Computed values

* hafnium telluride (HfTe) [P4/nmm]: r²SCAN+rVV10 energy of formation -0.80 eV per atom
* Ge₅Te₄Br₂ [Cm]: optB86b-vdW energy of formation -0.20 eV per atom
* NaLi(N3)2 [C2/m]: r²SCAN+rVV10 energy of formation -0.18 eV per atom
* zirconium selenide (ZrSe) [P6₃/mmc]: r²SCAN+rVV10 energy of formation -1.34 eV per atom
* ScBeSi [P-6m2]: r²SCAN energy of formation -0.63 eV per atom
* Y2HTe2 [P-6m2]: LDA energy of formation -1.36 eV per atom
* LaGeSbO6 [P312]: HSE06 energy of formation -2.23 eV per atom
* LiBO2 [I-42d]: r²SCAN energy of formation -2.56 eV per atom [experimental value: LiBO2 (P21/c): formation enthalpy -246.7 kcal/mol (298 K)]
* BeNH [P6/m]: r²SCAN+rVV10 energy of formation -0.81 eV per atom
* Ni₂SiP [Pmn2₁]: GGA-PBEsol energy of formation -0.54 eV per atom
* KVO₂(OH)₂ [Fdd2]: r²SCAN energy of formation -1.96 eV per atom
* Li3Mg2Co3O8 [R-3m]: r²SCAN+rVV10 energy of formation -2.10 eV per atom
* scandium nickel phosphide (ScNi₂P₂) [I4/mmm]: r²SCAN energy of formation -1.01 eV per atom
* AgNbO3 [R3c]: r²SCAN+rVV10 energy of formation -2.12 eV per atom
* LuBiS₂I₂ [Pmmn]: r²SCAN+D4 energy of formation -1.23 eV per atom
* magnesium zirconium sulfide (MgZr₂S₄) [P2/m]: GGA-PBEsol energy of formation -1.59 eV per atom